Computed values

- Ag1 La1 S1 Te1 (space group P2_1/c, #14): SevenNet-0+D3(BJ) (machine-learned potential) E_form -1.37 eV/atom